At the r2SCAN level, ZrMoN2 (space group C2/m) (remark: doubtful: it includes the strain energy of another functional's geometry) shows an enthalpy of formation of -1.07 eV per atom. At the PBEsol level, SnGe2SiO8 (space group P2/m) (+1% biaxial strain parallel to (001)) (remark: without LO-TO splitting) shows a highest Γ-point phonon frequency of 836 cm-1. According to LDA, W2MoSi6 (space group C222) (-3.6% (010) biaxial strain, out-of-plane dimension fixed) (remark: without LO-TO splitting) has a highest Γ-point phonon frequency of 489 cm-1. At the PBE+rVV10L level, Fe2IrNi5 (space group I4/mmm) (at 16 GPa) shows a net magnetic moment μ of 1.13 Bohr magnetons per atom. According to HSE06@PBE, GeSiO4 (space group Pmn21) (+1.5% shear strain between [001] and [100]) has a computed Eg of 4.87 eV. According to PBE0@PBE, Ge2Ta2O7 (space group Fd-3m) has a computed smallest direct gap of 4.355 eV. At the PET-OMat-S (machine-learned potential) level, GaAl3S6 (space group R3) shows a mean atomic volume of 17.8 A^3/atom. At the r2SCAN level, PdHgPb4 (space group I422) (-1% uniaxial strain parallel to [001]) shows an a of 7.471 angstrom, a lattice parameter c of 5.668 angstrom, a ρ of 11.92 g/cc, an average nearest-neighbor distance of 3.043 angstrom, a min. Pd–1NN distance of 2.834 angstrom and a maximum distance from Pd to its first-shell neighbors of 3.148 angstrom. According to PBE, YSc2AlN4 (space group I4/mmm) (-1.2% uniaxial strain along [001]) has an average strain perpendicular to the loading direction of 0.362 %. At the r2SCAN level, h-BN (initial symmetry P63/mmc) (remark: doubtful: it includes the strain energy of another functional's geometry) shows an energy relative to the P-6m2 phase of 1.75 meV/atom. At the PET-OMAD-S+D3(BJ) (machine-learned potential) level, As3Sb (space group Pm) (at 2 GPa) shows a mean atomic volume of 21.3 A^3/atom. At the PBE level, Ag2CuSn (space group P21/m) shows an a of 4.967 angstrom, a lattice constant b of 4.660 angstrom, a lattice parameter c of 6.185 angstrom, a ρ of 9.233 g/cc, an average nearest-neighbor distance of 2.793 angstrom and a conventional-cell β of 90.06 °. According to PBEsol, MgGaScO4 (space group Imma) (using the MgGaAlO4 cell parameters) has an average electron effective mass of 0.41 m_e. According to r2SCAN, SnSi7 (space group Pmm2) has a G_VRH of 60.16 GPa, a modulus of elasticity (Hill average) of 146.7 GPa, a VRH Poisson's ratio of 0.219, a Vickers hardness predicted by an empirical model of 9.084 GPa and a longitudinal wave velocity of the polycrystalline aggregate of 7.449 km s⁻¹. At the PBE level, Cd2Hg3Se2Te3 (space group Imm2) (-3% biaxial strain in the (001) plane) shows a computed Eg of 0.00 eV. According to LDA, GeSi5N8 (space group Pm) (-1.5% biaxial strain parallel to (100)) has an a of 7.679 angstrom, a lattice constant b of 2.880 angstrom, a lattice parameter c of 7.548 angstrom, a ρ of 3.703 g/cc, an average nearest-neighbor distance of 1.724 angstrom and a min. Ge–1NN distance of 1.775 angstrom.